DFT results

## Tl2Ag2TeS (Pm)
r²SCAN+rVV10 results
volume: 25.6 A^3/atom